Computed values

In3Ga3AlAs7 (indium gallium aluminum arsenide) (R3m, No. 160), with the lattice vectors of In3Ga3AlP7
functional: HSE12
computed lowest direct bandgap: 1.617 eV

SrPbSn2O6 (strontium lead tin oxide) (R3, No. 146), +1.6% [0001] uniaxial strain, lateral dimensions fixed
functional: rMGGAC
remark: doubtful: the run may have ended in a false, metastable or unconverged electronic or spin state
computed lowest direct bandgap: 3.255 eV

Zn3CdS2Se2 (Amm2, No. 38)
functional: HSE06
computed lowest direct bandgap: 2.206 eV
hole conductivity effective mass (directional harmonic mean): 0.388 m0

CaMo2O4 (calcium molybdenum oxide) (I4_1/amd, No. 141), +1.2% uniaxial deformation along [100]
functional: HSE06
computed lowest direct bandgap: 2.199 eV
maximum spin magnetic moment on a single atom: 1.794 Bohr magnetons
strain energy Es: 1.411 meV atom⁻¹
tension-positive uniaxial stress: 3.065 GPa

YLaCN2O2 (P3m1, No. 156), pressure: 10 GPa
functional: GW (G0W0@PBE)
computed lowest direct bandgap: 5.229 eV

ordered Si0.5Ge0.5 (Fmmm, No. 69), ε_biax = -1% in the (001) plane
functional: HSE06
computed lowest direct bandgap: 0.749 eV

Al6P5As (Pmm2, No. 25)
functional: DD-RSH-CAM
computed lowest direct bandgap: 2.265 eV

zinc monoarsenide (Pbca, No. 61), -2.4% uniaxial deformation along [010]
functional: HSE06
computed lowest direct bandgap: 1.394 eV